First-principles data

Within r2SCAN, TlPbYF6 [P42nm, no. 102] is found to have a mean Bader basin volume (Tl) of 31.3 Å³, a mean Bader basin volume (Pb) of 23.5 Å³, a mean Bader basin volume (Y) of 12.7 Å³ and a mean Bader basin volume (F) of 18.3 Å³. K3GeO3(NH2) [P-1, no. 2] was studied in r2SCAN, where its energy above hull equals 0.0 meV/atom, its cohesive energy equals 3.80 eV/atom and its density equals 2.86 g/cm³.